{"formula": "Mo2Ag2O7", "sg": "#2", "xc": "DFT (r2SCAN)", "hole polaron effective mass [mₑ]": 10}
{"formula": "1L BiOI/NbC (100)", "xc": "r2SCAN+rVV10 with HSE06 band edges", "remark": "this method failed a lab check: a barrier's change between two contacts, against spectra", "electron injection barrier [eV]": -0.669}